Calculated properties

At the ωB97M-V//ωB97X-D3(BJ) level, the gas-phase reaction GeCl2I⁻ → GeClI⁻ + Cl (remark: not checked against measurements) shows a dissociation energy at 0 K of 4.23 eV. According to r2SCAN meta-GGA, an In atom (bonded to 5 O and 1 H; to 6 O without the defect; 1.94 Å from the defect) at interstitial H (charge -1; as H on metal; nearest metals In at 1.9 Å, In at 1.9 Å, In at 3.1 Å, Zn at 3.1 Å and Zn at 3.2 Å) in amorphous oxide of In and Zn in the atomic ratio 1:2 (remark: not checked against measurements; a learned potential made the glass; usually not the lowest form at this charge; without the cell's charged background, about 0.2 eV higher per unit of positive charge; with the core hole its sign may differ) has an initial-state In 1s binding-energy shift (relative to its element's mean in the defect-free film) of 0.04 eV and an initial-state In 1s binding-energy shift (relative to the same atom without the defect) of 0.01 eV. At the r²SCAN+rVV10 level, a short-circuited Pt(001)/PbTiO3(001)/Pt(001) capacitor with a tetragonal P4mm film (25 cation planes thick, ending in TiO2, fcc Pt strained to fit the film, abrupt single-domain model) (remark: not checked against measurements) shows an out-of-plane zero-field polarization of the structure in the film's middle of 89.0 μC/cm², an electric displacement field in the film's middle of 88.5 μC/cm², an out-of-plane strain in the film's middle (relative to the bulk at the same in-plane lattice) of -0.3 % and a mean out-of-plane polar cation-anion offset in the bulk of 0.41 Å. At the r2SCAN meta-GGA level, Zn on Ga's site next to interstitial H in zinc-blende GaP (F-43m) (charge 0, C3v symmetry, local vibrational mode: the 4th highest of 4, mostly of atoms other than the defect's H, in a phonon gap) shows a share of the mode's kinetic energy (on a P 1.41 Å from the defect's H) of 0.68, a share of the mode's kinetic energy (on a nearby Ga, the higher in share of 2 such) of 0.07, a share of the mode's kinetic energy (on a nearby Ga, the lower in share of 2 such) of 0.05 and a share of the mode's kinetic energy (on a Zn 1.87 Å from the defect's H) of 0.03. At the r²SCAN+rVV10 level, a free-standing (110) slab of monoclinic (P21/c) ZrO2 with 8 cation layers (with 1 H2O taken up on each face per 39 Å² cell) (remark: the same calculation in HSE06 missed its lab check; sensitive to the arrangement of H; the k-mesh can miss a band edge) shows an ionisation energy (from the bulk band edge, mean of both faces) of 6.88 eV. According to r²SCAN-D4/SMD//B3LYP-D4, the cleavage of the Ge–O bond by HCl in water for the Ge(OGeH3)(OH)2-OGeH3 cluster model of GeO2 (3 further explicit waters, etchant at 1 mol/L, its parts already together, associative path) (remark: this method missed its lab check) has a Gibbs energy of the reactant complex relative to the separated reactants (25 °C) of 3.9 kJ/mol, a Gibbs energy of the first transition state relative to the separated reactants (Ge-Cl forms and H transfer, 25 °C) of 11.8 kJ/mol, a Gibbs energy of the intermediate relative to the separated reactants (adduct, 25 °C) of 13.0 kJ/mol, a Gibbs energy of the second transition state relative to the separated reactants (Ge-O breaks, 25 °C) of 26.8 kJ/mol and a Gibbs energy of the product complex relative to the separated reactants (25 °C) of 14.2 kJ/mol. According to r²SCAN+rVV10//rev-vdW-DF2, the elementary step Al(CH3CH(CH2)CH3)Cl* → CH3CH(CH2)CH3* + AlCl* over Al3Sc(111) (Al/Sc-terminated) (remark: the same calculation in rev-vdW-DF2 missed its lab check) has an activation barrier from the adsorbed reactant of 1.21 eV. At the RPBE//rev-vdW-DF2 level, (CH3)3CNH2 adsorbed on Mo/Si-terminated tetragonal MoSi2(110) (remark: the same calculation in rev-vdW-DF2 missed its lab check) shows an adsorption energy (negative if bound) of -0.41 eV and a formation energy (against CH4(g), NH3(g) and H2(g)) of 2.92 eV. At the r2SCAN meta-GGA level, wurtzite ZnO with Mg on 50% of the cation sites ((0001) film at +2% biaxial strain, one quasi-random Zn24Mg24O48 cell) (remark: not checked against measurements) shows a lattice constant a of 3.319 Å and a lattice constant c of 5.019 Å. According to scalar-relativistic ωB97M-V, an isolated pair of neutral S and Pt atoms (lowest electronic state found, head-on collision, by centre-of-mass energy) (remark: not checked against measurements; lacks spin-orbit coupling, which matters here) has a distance of closest approach (at 1 eV) of 1.627 Å, a distance of closest approach (at 3 eV) of 1.574 Å, a distance of closest approach (at 10 eV) of 1.455 Å, a distance of closest approach (at 30 eV) of 1.282 Å and a distance of closest approach (at 100 eV) of 1.049 Å. According to ωB97M-V/SMD//B3LYP-D4, the aqueous cleavage of the Si-Si bond of SiH2(OH)-SiH2BH3⁻ (a cluster model of boron-doped silicon) by OH⁻ (3 further explicit waters, etchant at 1 mol/L, associative path) (remark: this method missed its lab check; continuum solvation is poor at so high a charge; B3LYP-D4 and ωB97M-V disagree, so the saddle may be misplaced) has a Gibbs energy barrier at 25 °C (largest rise from the reactants or any minimum reached first) of 91.5 kJ/mol, a log10 of the Eyring rate per bond in s⁻¹ (25 °C, 1 mol/L of etchant) of -3.2 and a log10 of the second-order Eyring rate constant per bond in L mol⁻¹ s⁻¹ (25 °C, dilute limit) of -3.2. At the PBEsol ΔSCF on HSE06 geometries level, a C atom (bonded to 4 Si at 1.85 to 1.90 Å; 2.6 Å from the defect's centre; 1.4 Å into the 4H-SiC from the interface at the Si face (0001) of 4H-SiC) at a C dangling bond (backed by three Si, a C adatom on the hollow site) (charge 0; spin moment 1 μB; 0.4 Å into the amorphous SiO2 from the interface at the Si face (0001) of 4H-SiC) in a stack of atomistic model 4 of SiO2 on the basal planes of 4H-SiC (remark: atoms' shifts narrowly missed their lab check; one small model of the interface) shows an initial-state part of the C 1s shift (relative to the same atom without the defect) of 0.15 eV and a final-state (screening) part of the C 1s shift (relative to the same atom without the defect) of -0.08 eV.